Simulation summary

r²SCAN gives LaZrTaIr2 (I-4m2) an EFG V_zz (La) of 7.66 ×10²¹ V/m², a La quadrupolar asymmetry parameter η_Q of 0.00, a magnitude of C_Q(La) of 38.2 MHz, a max. NQR freq. (La) of 8.18 MHz, an EFG V_zz (Zr) of 12.2 ×10²¹ V/m² and a Zr quadrupolar asymmetry parameter η_Q of 0.00.
r²SCAN predicts that Fr2Pb(NO3)2Cl2 (I41/amd) has an EFG V_zz (Fr) of -20.8 ×10²¹ V/m², a Fr quadrupolar asymmetry parameter η_Q of 0.39, an EFG V_zz (Pb) of 11.1 ×10²¹ V/m², a Pb quadrupolar asymmetry parameter η_Q of 0.00, an EFG V_zz (N) of 0.27 ×10²¹ V/m² and a N quadrupolar asymmetry parameter η_Q of 0.19.
r²SCAN gives SrRh6Ge3Si (P-6m2) an EFG V_zz (Sr) of -1.99 ×10²¹ V/m², a Sr quadrupolar asymmetry parameter η_Q of 0.00, a magnitude of C_Q(Sr) of 14.6 MHz, a max. NQR freq. (Sr) of 2.44 MHz, an EFG V_zz (Ge) of 8.10 ×10²¹ V/m² and a Ge quadrupolar asymmetry parameter η_Q of 0.25.
r²SCAN predicts that HfCo12B6 (R-3m) has an EFG V_zz (Hf) of -16.6 ×10²¹ V/m², a Hf quadrupolar asymmetry parameter η_Q of 0.00, a magnitude of C_Q(Hf) of 1355 MHz, a max. NQR freq. (Hf) of 290 MHz, an EFG V_zz (B) of 0.84 ×10²¹ V/m² and a B quadrupolar asymmetry parameter η_Q of 0.70.
r²SCAN gives MnAg2Au8 (C2/m) an EFG V_zz (Ag) of -1.05 ×10²¹ V/m² and an Ag quadrupolar asymmetry parameter η_Q of 0.34.
r²SCAN predicts that Mg3InAl (Pnma) has an EFG V_zz (In) of -2.61 ×10²¹ V/m², an In quadrupolar asymmetry parameter η_Q of 0.28, a magnitude of C_Q(In) of 48.8 MHz, a max. NQR freq. (In) of 8.08 MHz, an EFG V_zz (Al) of -0.58 ×10²¹ V/m² and an Al quadrupolar asymmetry parameter η_Q of 0.59.
r²SCAN predicts that Sr2Au6ZnAl (C2/m) has an EFG V_zz (Sr) of 2.02 ×10²¹ V/m², a Sr quadrupolar asymmetry parameter η_Q of 0.02, a magnitude of C_Q(Sr) of 14.9 MHz, a max. NQR freq. (Sr) of 2.49 MHz, an EFG V_zz (Zn) of -6.04 ×10²¹ V/m² and a Zn quadrupolar asymmetry parameter η_Q of 0.08.
r2SCAN+rVV10 gives K3LiPa2Se6 (C2/m) an EFG V_zz (Li) of 0.022 ×10²¹ V/m², a Li quadrupolar asymmetry parameter η_Q of 0.21, a magnitude of C_Q(Li) of 0.022 MHz and a max. NQR freq. (Li) of 0.011 MHz.
r²SCAN gives LaMg5P4 (P-3m1) an EFG V_zz (La) of -1.62 ×10²¹ V/m², a La quadrupolar asymmetry parameter η_Q of 0.00, a magnitude of C_Q(La) of 8.07 MHz and a max. NQR freq. (La) of 1.73 MHz.
r²SCAN gives Sc3GaTe2 (C2/m) an EFG V_zz (Ga) of -0.94 ×10²¹ V/m², a Ga quadrupolar asymmetry parameter η_Q of 0.18, a magnitude of C_Q(Ga) of 3.89 MHz and a max. NQR freq. (Ga) of 1.95 MHz.
r2SCAN+rVV10 gives CuAu-ordered InGaSb2 (P-4m2) an EFG V_zz (In) of -1.77 ×10²¹ V/m², an In quadrupolar asymmetry parameter η_Q of 0.00, a magnitude of C_Q(In) of 33.1 MHz, a max. NQR freq. (In) of 5.52 MHz, an EFG V_zz (Ga) of 0.78 ×10²¹ V/m² and a Ga quadrupolar asymmetry parameter η_Q of 0.00.
r²SCAN predicts that Zr5Co2Au2 (Cmce) has an EFG V_zz (Co) of 4.05 ×10²¹ V/m², a Co quadrupolar asymmetry parameter η_Q of 0.14, a magnitude of C_Q(Co) of 41.1 MHz and a max. NQR freq. (Co) of 8.80 MHz.